{"compound": "rhombohedral Hf2MnNi3", "space_group": "R-3m, #166", "system": "spins up-up-down-down", "method": "DFT (PBEsol)", "density of states N(E) averaged over approximately EF ± 0.4 eV [states/eV per atom]": 0.991, "maximum atom-resolved spin moment [μ_B]": 2.179, "energy difference ΔE with respect to the FM-initialised solution [meV per Mn atom]": 89.66}
{"compound": "Y4Si2SeS", "space_group": "R3m", "method": "vdW-DF-C09", "density of states N(E) averaged over approximately EF ± 0.4 eV [states/eV per atom]": 0.442}